* Bi2ZnO4 (space group P42/mbc): DFT (r2SCAN) mean Bader basin volume (Bi) 24.3 Å³, mean Bader basin volume (Zn) 8.9 Å³, mean Bader basin volume (O) 13.9 Å³